DFT results

crystal	symmetry	functional	remark	ΔH_mix relative to Ca2H3Br (P-3m1) and Ca2H3Cl (P-3m1) [meV atom⁻¹]
Ca4H6BrCl	C2/m	LDA	doubtful: it includes the strain energy of another functional's geometry	3.097